First-principles data

We ran revTPSS on RbMgBi (space group P4/nmm) and found that its hole mass (harmonic mean over directions) is 0.414 m_e.